Formula  Symmetry  System  Functional  Remark  Result
B2Ti  P6/mmm, No. 191  interstitial O diffusion, along the fastest diffusion direction, in the (001) plane  PBEsol + harmonic transition-state theory on rescaled r²SCAN geometries and vibrations  not checked against measurements; most of the impurity would be trapped at vacancies, so a measured diffusivity would be lower  log10 of the diffusivity in m²/s (100 °C) -16.9; log10 of the diffusivity in m²/s (400 °C) -12.4; log10 of the diffusivity in m²/s (800 °C) -10.3; activation energy of diffusion (Arrhenius slope at 400 °C) 0.75 eV; log10 of the diffusion prefactor D0 in m²/s (400 °C) -6.7
titanium impurity at the CSL Σ9 (221)[1-10] symmetric tilt boundary in fcc copper  -  A = 0.77 nm² per solute  r2SCAN meta-GGA  only its sign was checked against measurements  Rice-Wang change in the work of separation per solute atom (negative if embrittling) (solute left where the cleavage finds it) 0.51 eV; change in the work of separation per area (solute left where the cleavage finds it) 0.11 J/m²
clean Cu(111) vs. amorphous Ta2O5 with 4.7 OH/nm²  -  initial uptake of methoxo(methyl)bis(methylcyclopentadienyl)hafnium with no inhibitor, precursor partial pressure 10 Pa  transition-state theory on rev-vdW-DF2//r²SCAN+rVV10 (no better than guessing on published processes)  this method missed its lab check on sticking probabilities; first steps on ideal surfaces, not a film's selectivity; one patch of a glass that a learned potential made; the limits are for a further step that takes 1 s or no time; the slab has a lower form; this approach missed its lab check on selectivity; uptake on Cu(111) may be too high  lower limit of log10 of the uptake rate on Cu(111) over that on Ta2O5 (150 °C) -11.7; lower limit of log10 of the uptake rate on Cu(111) over that on Ta2O5 (250 °C) -10.8; lower limit of log10 of the uptake rate on Cu(111) over that on Ta2O5 (350 °C) -9.5; upper limit of log10 of the uptake rate on Cu(111) over that on Ta2O5 (150 °C) -3.4; upper limit of log10 of the uptake rate on Cu(111) over that on Ta2O5 (250 °C) -4.1; upper limit of log10 of the uptake rate on Cu(111) over that on Ta2O5 (350 °C) -3.9
gas-phase dissociative electron attachment e⁻ + WCpH2 → WCpH⁻ + H  -  -  CCSD(T)//ωB97X-D3(BJ)  not checked against measurements; a ground state's spin is unsure  thermochemical threshold energy at 0 K 1.98 eV
adsorbed tin cluster of 4 atoms on clean α-Al2O3(0001)  -  most stable cluster geometry obtained, surface reaction not included  GGA-PBEsol  the same calculation in r2SCAN+rVV10 missed its lab check; the flat form isn't level  binding energy per atom against isolated adatoms (positive if bound) 1.11 eV; energy to detach one atom as an isolated adatom 1.51 eV; energy to split into adsorbed clusters of 2 and 2 atoms 2.23 eV
HCOOH adsorbed on α-cristobalite SiO2(101) with 2.4 OSiMe3 and 2.4 OH per nm²  -  coverage 0.61 per nm², intact  HSE06-D3//r²SCAN+rVV10  not checked against measurements; distant slab atoms move, so it may depend on the cell's size; one of several forms of this termination; at best metastable, as a reacted form is lower in r2SCAN+rVV10  adsorption energy (negative if bound) -0.73 eV
solid V(NMe2)4  -  molecular crystal, space group P-1, Z = 4 in the primitive cell  r²SCAN+rVV10//rev-vdW-DF2  the same calculation in rev-vdW-DF2 missed its lab check on differences between like compounds  static sublimation energy (no vibrations) 93.5 kJ/mol; sublimation enthalpy at 298 K 89.3 kJ/mol
dissociative electron attachment to gas-phase BiI3 yielding BiI2⁻ + I  -  -  B2GP-PLYP-D3(BJ)//ωB97X-D3(BJ)  not checked against measurements  thermochemical threshold energy at 0 K -0.53 eV